First-principles data

Task: estimate the GGA-PBEsol result for KNaTeO3 in P3.
Answer: average electron effective mass 1.36 mₑ

Q: What does GGA-PBEsol give for a (311)-oriented film of palladium (film thickness ~10 Å)?
A: The a is 2.739 Å, the cell length b is 9.084 Å, the mean distance to the closest neighbouring atom is 2.687 Å and the vertical distance between the top and bottom atoms is 9.181 Å.

Q: What does GGA-PBEsol give for monoclinic intermetallic Ta5Nb in No. 10?
A: The volume per atom is 17.6 Å³ per atom.

Task: estimate the MACE-MPA-0 (machine-learned potential) result for monoclinic SnGeSb2Te5 in No. 8.
Answer: formation energy -0.14 eV per atom

Task: estimate the LDA result for a neutral Sn vacancy in SnO in Pmn21 (under +2.4% of biaxial strain in the (010) plane, 32-atom cell, Sn-rich) (remark: doubtful: it includes the strain energy of another functional's geometry).
Answer: defect formation energy 3.53 eV

Task: estimate the GGA-PBEsol result for a (100)-oriented surface of tetragonal Ga2AlPAs2 in No. 119 (5.9 Å thick film).
Answer: surface energy σ 0.83 J/m2

Task: estimate the r²SCAN result for monoclinic Ge9Sn2Si in No. 8.
Answer: theoretical density 5.209 g cm⁻³, mean distance to the closest neighbouring atom 2.469 Å, a 15.27 Å, cell length b 4.084 Å, c-axis length 9.773 Å and angle β between the conventional lattice vectors a and c 105.9 degrees

Q: What does WC give for a 2D form of platinum diselenide?
A: The ionization potential is 5.74 eV.

Task: estimate the r²SCAN result for germanium substituting for aluminum in trigonal In2AlAs2Sb in No. 156 (site fraction 1/4).
Answer: a 4.350 Å, c-axis length 10.61 Å, ⟨dNN⟩ (dopant site, 4-fold coordination) 2.673 Å and volume change per atom 0.838 %

Q: What does LDA give for beta-silicon nitride?
A: The a is 7.577 Å, the c-axis length is 2.893 Å, the theoretical density is 3.239 g cm⁻³, the mean distance to the closest neighbouring atom is 1.725 Å and the shortest nearest-neighbor distance is 1.722 Å.
Experiment gives Si3N4 (P63/m) a = 7.608, c = 2.91 Å (β) and a density of 3.1 g/cm³ (β, ceramic, hot-pressed).

Task: estimate the MEAM (force field) result for tetragonal intermetallic Co2NiAl in No. 139.
Answer: volume per atom 11.5 Å³ per atom

Task: estimate the GGA-PBEsol result for a (11-20)-oriented surface of hexagonal KSr2AsI2 in No. 187 (6.7 Å thick film).
Answer: mean distance to the closest neighbouring atom 3.168 Å, slab thickness d between the centres of the outermost atoms 4.965 Å and shortest nearest-neighbor distance 2.917 Å

Q: What does HSE give for a (110)-oriented surface of cubic potassium antimonide in No. 225 (17.4 Å thick film)?
A: The conduction band minimum below the vacuum level is 1.94 eV.
When K3Sb (cubic, Fm-3m) is measured, the electron affinity is 0.9 eV (p-type photocathode).

Q: What does GGA-PBE give for rhombohedral Al2CS in No. 160?
A: The formation energy is -0.47 eV per atom.

Q: What does GGA-PBE give for a (110)-oriented surface of chalcopyrite-type zinc tin antimonide (4.4 Å thick film) (remark: doubtful: it includes the strain energy of another functional's geometry)?
A: The surface energy σ is 0.37 J/m2.

Task: estimate the GGA-PBEsol result for a (100)-oriented surface of tetragonal intermetallic Ca2Au2Pb in No. 127 (11.9 Å thick film).
Answer: vacuum work function 2.99 eV